Simulation summary

According to rev-vdW-DF2, SiCl2SiCl3 adsorbed on Si-terminated tetragonal MoSi2(112) precovered with 3.2 CH per nm² (periodic surface cell of 1.24 square nanometres) has a shortest bond from adsorbate Si to surface Si of 2.35 Å, a longest Cl-Si bond length within the adsorbate of 2.09 Å and a Si-Si bond length within the adsorbate of 2.36 Å.